First-principles data

| compound | space group | theory | formation enthalpy [eV per atom] |
|---|---|---|---|
| ordered BaSb1.5As0.5P | P1 | r²SCAN | -0.67 |